DFT results

r2SCAN gives Nb5O8Sr (P4/m, #83) a DOS at EF of 0.13 per eV per atom.
r2SCAN+U gives F6GaLiNi (P4_2nm, #102) an average Bader volume of Li of 2.9 Å³, an average Bader volume of Ni of 8.8 Å³, an average Bader volume of Ga of 6.5 Å³ and an average Bader volume of F of 12.8 Å³.
r2SCAN+rVV10 predicts that Ni2SbSe3 (R-3m, #166) has an average Bader volume of Ni of 11.0 Å³, an average Bader volume of Sb of 25.7 Å³ and an average Bader volume of Se of 22.9 Å³.
r2SCAN predicts that CuRhZn6 (Pmm2, #25) has a wavelength of the reflectance dip of 460 nm and a R at the reflectance dip of 50 %.